First-principles data

ruthenium iridium nickel silicide RuIrNi4Si6 (Pmm2, no. 25) by HISS+SOC => volume 11.7 Å³/atom
lead mercury selenide PbHgSe2 (R-3m, no. 166) by DFT-HSE06 (remark: doubtful) => theoretical smallest direct gap 1.053 eV
intermetallic FeCo2Ga3 (P4/mmm, no. 123) by SevenNet-0 (machine-learned potential) => lowest optical phonon at the zone centre (negative if imaginary) 105.3 cm⁻¹
YBr3 (Pmmn) by SevenNet-l3i5 (machine-learned potential) => volume 39.6 Å³/atom
Sr4Ni3As (Pmm2), on the lattice of Sr4Ni3P by DFT-r2SCAN => density of states within about 0.2 eV of the Fermi level 0.550 states/eV per atom
RuNi3 (Pm-3m) by PET-OMat-S (machine-learned potential) => shear modulus (Hill average) 86.27 GPa, Young's modulus (Hill average) 227.2 GPa, elastic constant C11 273.1 GPa, elastic constant C12 172.9 GPa, elastic constant C44 124.1 GPa, Poisson's ratio (Hill average) 0.317
intermetallic HfRhSn (Pnma, no. 62) by vdW-DF2 (remark: doubtful: it includes the strain energy of another functional's geometry) => formation energy -0.34 eV/atom
Na2ZnSnSSe3 (Cm) by PET-OMAD-S (machine-learned potential) => bulk modulus 33 GPa
hafnium zirconium niobium nitride HfZrNbN3 (P3m1, no. 156), constrained to the HfTiNbN3 lattice by DFT-r2SCAN => mean distance to the nearest neighbour 2.182 Å, mean distance from the Zr site to its 6 nearest neighbours 2.224 Å
intermetallic Hf5MnRh4 (P4/mmm, no. 123) by r²SCAN+rVV10 => formation energy -0.75 eV/atom
CuBi2S3F (P21/m), -1% uniaxial strain along [010] by DFT-PBEsol => lattice constant a 7.309 Å, lattice constant b 3.852 Å, lattice constant c 10.11 Å, density 7.270 g/cm³, mean distance to the nearest neighbour 2.458 Å, shortest distance from S to its first shell of neighbours 2.354 Å
Hf6C3N (C2) by r²SCAN+SOC => theoretical band gap 0.00 eV
Hf3TiCr2Si4 (Amm2) by DFT (LDA) => density of states within about 0.2 eV of the Fermi level 0.528 states/eV per atom
barium nickel oxide Ba3NiO4 (R-3c, no. 167) by rigid-ion Morse (force field) => volume 18.9 Å³/atom
ordered SnS0.2Te0.8 (R-3m, no. 166) by DFT-PBEsol => volume 29.4 Å³/atom
intermetallic IrCo2Pd2 (P4/n, no. 85) by MACE-MPA-0 (machine-learned potential) => shear modulus (Hill average) 87.93 GPa, Young's modulus (Hill average) 230.2 GPa, elastic constant C11 305.4 GPa, elastic constant C12 136.5 GPa, elastic constant C13 164.7 GPa, elastic constant C33 264.6 GPa